Crystal, Space group, System, Theory, Remark, Axial ZFS DSS from the spin-spin interaction alone [MHz], Absolute value of the rhombic ZFS parameter E (spin-spin part) [MHz]
alpha-alumina, -, "defect pair of substitutional Ca on the Al site and substitutional C on the O site (Ca_Al–C_O), charge -1, spin 1, about C1 symmetry", DD-PBE0 on HSE06 geometries, such values missed their lab check; not corrected for spin contamination; values under 150 MHz may be the supercell's, 22462, 97
4H-silicon carbide, P63mc, "defect pair of an O interstitial and substitutional Sc on the Si site (O_i–Sc_Si), 4H polytype, charge +1, spin 1, on the quasi-cubic site of Si, about C1 symmetry", PBEsol on HSE06 geometries, such values missed their lab check; the ground state is unsure; not corrected for spin contamination, 1023, 252